First-principles data

ωB97X-D3(BJ) predicts that the transition state of the gas-phase protolysis WO2Cl2 + HN(CH3)2 → WO2(N(CH3)2)Cl + HCl (singlet PES) has a W···Cl separation in the bond undergoing cleavage of 3.07 Å, a MBO(W–Cl) for the breaking bond of 0.24, a H···N separation in the bond undergoing cleavage of 1.49 Å, a MBO(H–N) for the breaking bond of 0.20, a length of the forming W–N bond of 2.01 Å and a MBO of the forming W–N bond of 0.87.